DFT results

D019 WIr3 (space group P63/mmc), (10-10) surface, 19.0 Å film / DFT (LDA) (remark: doubtful: it includes the strain energy of another functional's geometry) / surface energy per unit area 3.9 J m-2
RbCdGeAs₂ (space group P1̄), (110) slab, 12.5 Å thick film / HISS (remark: doubtful: it includes the strain energy of another functional's geometry) / surface energy per unit area 0.3 J m-2
La₃Ni₂N₃P₂ (space group I4/mmm), (100) slab, 3.8 Å thick film / DFT (PBEsol) / surface energy per unit area 1.3 J m-2
NaAcPo2 (space group R-3m), (11-20) surface, 12.0 Å film / DFT (r2SCAN) / surface energy per unit area 0.6 J m-2
ScHfCu (space group I4mm), (110) slab, 4.4 Å thick film / hybrid DFT (HSE06) (remark: doubtful: it includes the strain energy of another functional's geometry) / surface energy per unit area 1.4 J m-2
ZrRhGe (space group Pnma), (010) surface, 4.0 Å film / DFT (LDA) (remark: doubtful: it includes the strain energy of another functional's geometry) / surface energy per unit area 2.2 J m-2
SrHfPd₂ (space group P4/mmm), (110) slab, 7.2 Å thick film / TM (remark: doubtful: it includes the strain energy of another functional's geometry) / surface energy per unit area 1.1 J m-2
Cr₄Ni (space group Fmmm), (010) slab, 5.8 Å thick film / DFT (r2SCAN) (remark: doubtful: the cells may be in different spin or electronic states, so their differences needn't come from the stated change) / surface energy per unit area 2.2 J m-2
Pt2NiAl4 (space group R-3m), (10-10) surface, 4.8 Å film / hybrid DFT (HSE06) (remark: doubtful: it includes the strain energy of another functional's geometry) / surface energy per unit area 1.7 J m-2
HfTe (space group P6̄m2), (112̄0) slab, 7.4 Å thick film / HSEsol (remark: doubtful: it includes the strain energy of another functional's geometry) / surface energy per unit area 1.2 J m-2
HfNiP (space group P6₃/mmc), (112̄0) slab, 3.7 Å thick film / DFT (r2SCAN) / surface energy per unit area 2.1 J m-2
SrRhAs (space group P63/mmc), (11-20) surface, 6.2 Å film / DFT (r2SCAN) / surface energy per unit area 1.0 J m-2
MgY₈S₄ (space group I4/m), (101) slab, 11.0 Å thick film / SOGGA (remark: doubtful: it includes the strain energy of another functional's geometry) / surface energy per unit area 1.3 J m-2
MgCd₂Zn₂S₅ (space group Cm), (010) slab, 7.9 Å thick film / GAM (remark: doubtful: it includes the strain energy of another functional's geometry) / surface energy per unit area 0.4 J m-2
Ti₆CoCu (space group I4/mmm), (100) slab, 10.5 Å thick film / EAM (force field) / surface energy per unit area 1.5 J m-2
Ti₃MoCo₂Si₃ (space group Amm2), (010) slab, 10.7 Å thick film / SevenNet-l3i5 (machine-learned potential) / surface energy per unit area 2.2 J m-2
CaFeO2Cl (space group C2/m), (100) surface, 4.7 Å film / SevenNet-0 (machine-learned potential) (remark: not the ground state) / surface energy per unit area 0.7 J m-2
YB (space group Cmcm), (100) slab, 7.0 Å thick film / DFT (r2SCAN) / surface energy per unit area 1.7 J m-2
Pt₄AuSn (space group P2₁/m), (001) slab, 13.8 Å thick film / DFT (r2SCAN) / surface energy per unit area 1.1 J m-2
CuSbTe (space group Pnma), (010) slab, 8.6 Å thick film / DFT (LDA) (remark: doubtful: it includes the strain energy of another functional's geometry) / surface energy per unit area 0.5 J m-2
Fe₂Ni (space group Cmcm), (001) slab, 6.8 Å thick film / DFT (PBEsol) / surface energy per unit area 2.7 J m-2
Ni₂CuSn₄ (space group R3̄m), (101̄1) slab, 3.6 Å thick film / DFT (LDA) / surface energy per unit area 1.1 J m-2
IrSn₂ (space group Fm3̄m), (311) slab, 7.7 Å thick film / WC (remark: doubtful: it includes the strain energy of another functional's geometry) / surface energy per unit area 1.3 J m-2
Ca₂ZrO₄ (space group Pbam), (100) slab, 14.2 Å thick film / r²SCAN+D3(BJ)-ATM / surface energy per unit area 1.7 J m-2
KInTe₂ (space group I4/mcm), (100) slab, 17.1 Å thick film / hybrid DFT (HSE06) / surface energy per unit area 0.1 J m-2
HfZr₂Co₃ (space group P3̄m1), (101̄0) slab, 7.7 Å thick film / DFT (PBEsol) / surface energy per unit area 2.0 J m-2
Sc₄FeTe (space group C2/c), (001) slab, 10.1 Å thick film / hybrid DFT (HSE06) (remark: doubtful: it includes the strain energy of another functional's geometry) / surface energy per unit area 1.3 J m-2
RuCo6 (space group R-3), (10-11) surface, 12.4 Å film / hybrid DFT (HSE06) (remark: doubtful: it includes the strain energy of another functional's geometry) / surface energy per unit area 2.1 J m-2
TaPd (space group P4/nmm), (100) slab, 9.8 Å thick film / MS1 (remark: doubtful: it includes the strain energy of another functional's geometry) / surface energy per unit area 2.7 J m-2
Zr₃Nb₂N₅ (space group C2/m), (110) slab, 12.0 Å thick film / BEEF-vdW (remark: doubtful: it includes the strain energy of another functional's geometry) / surface energy per unit area 2.2 J m-2
PtCu2 (space group P-3m1), (10-10) surface, 11.6 Å film / DFT (LDA) (remark: doubtful: it includes the strain energy of another functional's geometry) / surface energy per unit area 2.4 J m-2
Ti₅MoCu₂ (space group I4/mmm), (100) slab, 6.7 Å thick film / DFT (PBEsol) / surface energy per unit area 2.1 J m-2